DFT results

Cd substituting for Pd in SrPdAs (P63/mmc) (1 in 8) was studied in PBEsol, where its density of states within about 0.4 eV of the Fermi level equals 0.492 states/eV per atom.
Within r2SCAN+rVV10, Au incorporated on the Al sublattice in beta1-Cu3Al (Fm-3m, cubic) (substitution level 1/8) is found to have a density of states within about 0.4 eV of the Fermi level of 0.258 states/eV per atom.
Mo3VSe7Te (P3m1, trigonal) was studied in LDA, where its density of states within about 0.4 eV of the Fermi level equals 0.241 states/eV per atom, its spin polarisation near the Fermi level equals -11.67 % and its largest spin moment on one atom equals 0.978 μB.
Within PBEsol, a neutral Mn-site vacancy (site 2 of 2) in CrMn3S6 (R-3, rhombohedral) (30-atom host supercell) is found to have a density of states within about 0.4 eV of the Fermi level of 0.572 states/eV per atom, a spin polarisation near the Fermi level of -21.67 %, a net spin moment of the cell of 12.51 μB and a largest spin moment on one atom of 2.307 μB.
gamma-Ti3O5 (C2/c, monoclinic) was studied in GFN1-xTB (tight binding), where its density of states within about 0.4 eV of the Fermi level equals 1.374 states/eV per atom.
Within r2SCAN, Ni incorporated on the Pd sublattice in Pd3In7 (Im-3m, cubic) (substitution level 1/12) is found to have a density of states within about 0.4 eV of the Fermi level of 0.224 states/eV per atom.
Within r2SCAN-L, 2H-NbSe2 (P63/mmc) (remark: doubtful: the average over energy may be far from the value at the Fermi level itself, and can even change the other way) is found to have a density of states within about 0.4 eV of the Fermi level of 0.749 states/eV per atom.
Zn4CdIn3Ga4 (I4mm, tetragonal) was studied in r2SCAN, where its density of states within about 0.4 eV of the Fermi level equals 0.369 states/eV per atom.
Within SOGGA, a neutral Hf-site vacancy (next to 12 Al and 4 Hf) in Hf3WAl8 (Cm, monoclinic) (36-atom host supercell) is found to have a density of states within about 0.4 eV of the Fermi level of 0.491 states/eV per atom.
Within PBEsol, Sb incorporated on the Sn sublattice (6-fold site) in LaRuSn3 (I4mm, tetragonal) (substitution level 1/15) is found to have a density of states within about 0.4 eV of the Fermi level of 0.431 states/eV per atom.
Within PBEsol, neutral Zn on the Ga site (4-fold site) in ZnGa5O8 (I-4m2, tetragonal) (28-atom host supercell) is found to have a density of states within about 0.4 eV of the Fermi level of 0.044 states/eV per atom.
Within rev-vdW-DF2, TaW5Mo6 (Immm) is found to have a density of states within about 0.4 eV of the Fermi level of 0.489 states/eV per atom.
Ag incorporated on the Cu sublattice in CuAl7 (P4/mmm, tetragonal) (substitution level 1/8) was studied in r2SCAN, where its density of states within about 0.4 eV of the Fermi level equals 0.342 states/eV per atom.
Neutral Ni on the Sb site in Ni9SiSb2 (P4/mmm, tetragonal) (48-atom host supercell) was studied in PBEsol, where its density of states within about 0.4 eV of the Fermi level equals 0.833 states/eV per atom, its spin polarisation near the Fermi level equals -2.57 %, its net spin moment of the cell equals 0.317 μB and its largest spin moment on one atom equals 0.222 μB.
Neutral Fe on the Rh site in BaFeRhP2 (I-4m2, tetragonal) (25-atom host supercell) was studied in r2SCAN, where its density of states within about 0.4 eV of the Fermi level equals 0.404 states/eV per atom.
Within r2SCAN, a neutral Pd-site vacancy (next to 6 Ag and 6 Pd) in Pd5Ag4 (I4/mmm, tetragonal) (27-atom host supercell) is found to have a density of states within about 0.4 eV of the Fermi level of 0.616 states/eV per atom.
Within optB88-vdW, Rh incorporated on the Ti sublattice in Ti2AlC MAX phase (substitution level 1/16) is found to have a density of states within about 0.4 eV of the Fermi level of 0.484 states/eV per atom.
Na incorporated on the Sr sublattice in ordered Ba0.5Sr0.125Ca0.375 (P4/mmm, tetragonal) (substitution level 1/4) was studied in PBEsol, where its density of states within about 0.4 eV of the Fermi level equals 1.503 states/eV per atom.
Within r2SCAN, Se incorporated on the O sublattice in AgSO4 (I-4, tetragonal) (substitution level 1/16) is found to have a density of states within about 0.4 eV of the Fermi level of 0.312 states/eV per atom.
Within LDA, NiAs-type AlAs is found to have a density of states within about 0.4 eV of the Fermi level of 0.239 states/eV per atom.
ordered Ba0.5Sr0.5 (P63/mmc, hexagonal) was studied in PBEsol, where its density of states within about 0.4 eV of the Fermi level equals 1.506 states/eV per atom.
Zr incorporated on the Ta sublattice (site 3 of 4) in HfTa2WC4 (R3m, rhombohedral) (Zr doping level: 6.25%) was studied in r2SCAN (remark: doubtful: the cells may differ in a second way, such as a distortion that only some of them made, so their differences needn't come from the stated change), where its density of states within about 0.4 eV of the Fermi level equals 0.263 states/eV per atom.
A neutral Sn-on-La antisite (next to 2 La, 2 Pd and 5 Sn) in La4PdSn3 (Pmm2) (32-atom cell) was studied in HSE03, where its density of states within about 0.4 eV of the Fermi level equals 0.720 states/eV per atom.
Within PBEsol, Cd substituting for Mg (14-fold site) in Mg8YZn4 (I4/mmm) (1 in 32) is found to have a density of states within about 0.4 eV of the Fermi level of 0.348 states/eV per atom.